Simulation summary

## low quartz (SiO2), Zr_{Si}-N_{O} pair, charge +1, C1 symmetry, atom: the defect's N, with 1 O, 1 Si and 1 Zr as neighbours
RPBE at r2SCAN's lattice results
remark: the structure may be metastable in r2SCAN
single-atom (Einstein) wavenumber (stiffest axis, with all other atoms held): 835 cm-1

## gas-phase dissociation AlMe(acac)⁻ → AlMe + acac⁻, acac: acetylacetonato
ωB97M-V//ωB97X-D3(BJ) results
remark: not checked against measurements; a ground state's spin is unsure
dissociation energy at 0 K: 1.90 eV

## diamond (C), point defect Gd_{C}, in the growth that favours it most, with chemical potentials relative to the elements of -1.3 eV for Gd and 0.12 eV for C
r2SCAN with HSE06 band edges results
remark: not converged with the cell's size; the guest's 4f shell is frozen; not checked against measurements
formation energy with Fermi level at valence band top (charge +1): 17.56 eV
formation energy with Fermi level at valence band top (charge 0): 18.97 eV
formation energy with Fermi level at valence band top (charge -1): 21.45 eV
formation energy with Fermi level in mid gap: 18.80 eV

## amorphous gallium-zinc oxide (1:2 Ga:Zn), Ga atom (neighbours O at 1.83, 1.83, 1.84 and 1.88 Å; nearest metal Zn at 3.06 Å; 2.4 Å from the defect) at interstitial H (charge +1; as a hydroxyl; nearest metals Ga at 2.4 Å, Zn at 2.5 Å, Zn at 2.5 Å, Zn at 2.6 Å and Zn at 2.8 Å)
r2SCAN results
remark: not checked against measurements; a learned potential made the glass; includes a lasting rearrangement of the glass; without the cell's charged background, about 0.2 eV higher per unit of positive charge; with the core hole its sign may differ
initial-state Ga 1s binding-energy shift (relative to its element's mean in the defect-free film): 0.40 eV
initial-state Ga 1s binding-energy shift (relative to the same atom without the defect): 0.64 eV

## TiN (space group Fm-3m), free-standing 1.1 nm thick (111) film, 9 atomic layers, both faces Ti-terminated
PBEsol on rescaled r2SCAN geometries results
remark: this method missed its lab check on elements' work functions
work function: 4.58 eV

## ordered inverse spinel SnZn2O4 (space group P4_122), point defect Pb_{Zn}, on the 4c site with 4 O neighbours at a mean 1.99 Å, with the pure elements as reservoirs
HSE06 results
remark: not checked against measurements
formation energy with Fermi level in mid gap: 2.00 eV
most stable charge with Fermi level in mid gap: 1 e
formation energy with Fermi level at valence band top (charge +2): -1.25 eV
formation energy with Fermi level at valence band top (charge +1): 0.34 eV
formation energy with Fermi level at valence band top (charge 0): 2.25 eV

## loss of O⁻ from gaseous TeOCl2⁻ to give TeCl2
ωB97M-V//ωB97X-D3(BJ) results
remark: not checked against measurements
dissociation energy at 0 K: 4.83 eV

## bixbyite In2O3 (space group Ia-3), Y migration by the vacancy mechanism, path: the lowest for long-range travel, on In's site, paired with a vacancy of In, charge -3
PBEsol results
remark: not checked against measurements
migration barrier: 2.22 eV

## NiSi2 (space group Fm-3m), self-supporting film (orientation (100), thickness 1.26 nm), 9 atomic layers, both faces Si-terminated
RPBE on rescaled r2SCAN geometries results
remark: this method missed its lab check on elements' work functions
work function: 4.63 eV

## wurtzite GaN (space group P6_3mc), F_{i}-Al_{Ga} pair, in its lowest form at each charge
HSE06 results
remark: not checked against measurements
change in formation energy at a hydrostatic volume change of -1.5% (charge +1, Fermi level at the valence band top): 173 meV
change in formation energy at a hydrostatic volume change of +1.5% (charge +1, Fermi level at the valence band top): -169 meV
change in formation energy at -2% biaxial strain in the (001) plane (charge +1, Fermi level at the valence band top): 146 meV
change in formation energy at +2% biaxial strain in the (001) plane (charge +1, Fermi level at the valence band top): -29 meV
change in formation energy at -1% strain under uniaxial stress along [100] in the most favourable orientation (charge +1, Fermi level at the valence band top): 52 meV
change in formation energy at +1% strain under uniaxial stress along [100] in the most favourable orientation (charge +1, Fermi level at the valence band top): 3 meV

## the gas-phase addition MoO2I2 + SiH2Cl2 → MoO(SiH2ClO)ClI2
ωB97X-D3(BJ) results
Hirshfeld charge on the Mo in the product: 0.77 e
Hirshfeld charge on the Si in the product: 0.41 e

## gas-phase ion-pair dissociation e⁻ + ZrCl2I → ZrClI⁺ + Cl⁻ + e⁻
B2GP-PLYP-D3(BJ)//ωB97X-D3(BJ) results
remark: not checked against measurements
thermochemical threshold energy at 0 K: 8.82 eV

## CH3-terminated Si(111) (one CH3 per surface Si atom), O atom (in H2O, which has no bond to the surface; bonded to 2 H) of reacted H2O2 (split into H2O (with no bond to the surface) and O (on Si)), coverage 0.87 per nm²
HSE06 ΔSCF on r2SCAN+rVV10 geometries results
remark: other products may be lower; less sure, as electrons probably drifted into a level that the hole pulls down
core-level O 1s binding energy (from the vacuum level of the adsorbate-free surface, calibrated to one measured line): 537.99 eV

## CoP2 (space group P21/c)
rev-vdW-DF2 results
volume: 13 Å³/atom

## gas-phase reaction TiF4(NH2Me) → TiF4 + MeNH2
a collision-limit estimate on CCSD(T)//PBE0-D3(BJ) results
remark: not checked against measurements
log10 of an upper bound on the high-pressure rate constant in s⁻¹ (200 °C): 7.2
log10 of an upper bound on the high-pressure rate constant in s⁻¹ (300 °C): 9.0
log10 of an upper bound on the high-pressure rate constant in s⁻¹ (400 °C): 10.3

## am-InGaZnO4, O atom (bonded to 2 In and 1 Ga; 2.60 Å from the defect) at an O vacancy holding two H (charge 0; as two H on metals; the missing O was bonded to 2 In and 1 Ga; nearest metals In at 2.0 Å, Ga at 2.0 Å, In at 2.9 Å, Ga at 3.6 Å and Ga at 3.9 Å)
r2SCAN results
remark: such values missed their lab check; a learned potential made the glass; includes a lasting rearrangement of the glass
quadrupole coupling C_Q of ¹⁷O: 4.85 MHz
field-gradient asymmetry η: 0.09